DFT results

Q: What does r2SCAN give for a defect pair of aluminum substituting for silicon and carbon substituting for nitrogen in β-trisilicon tetranitride (charge 0, on the N site with 3 Si at 1.73 Å, atom: Al with 3 N at 1.82 Å and 1 C at 1.98 Å, part of the defect)?
A: The QTAIM atomic charge of Al in the ground state is 2.40 e.

Q: What does unimolecular rate theory on CCSD(T)//PBE0-D3(BJ) give for gaseous WBr3 (10 Pa in 100 Pa of N2) (remark: the same calculation in ωB97M-V missed its lab check on main-group rates; a ground state's spin is unsure)?
A: The log10 of an upper bound on the summed rates of all one-step unimolecular decomposition channels in s⁻¹ at 100 °C is -36.0, the log10 of an upper bound on the summed rates of all one-step unimolecular decomposition channels in s⁻¹ at 200 °C is -25.7, the log10 of an upper bound on the summed rates of all one-step unimolecular decomposition channels in s⁻¹ at 300 °C is -19.1 and the log10 of an upper bound on the summed rates of all one-step unimolecular decomposition channels in s⁻¹ at 400 °C is -14.6.